Computed values

* BaHgF$_4$ (barium mercury fluoride) [P4/mmm]: BLYP electron effective mass m* 0.51 m_e
* LiAg$_4$Br$_5$ (lithium silver bromide) [I4/m]: r2SCAN+D3(BJ)-ATM atomic volume 23.3 Å³ per atom
* SnZn$_3$Se$_3$Te [R3m]: DFT (LDA) electronic density of states near the Fermi level (within about 0.2 eV) 0.192 states/eV per atom
* CsRbIn$_2$Cl$_6$ (cesium rubidium indium chloride) [Cm]: AM05 electron effective mass m* 1.36 m_e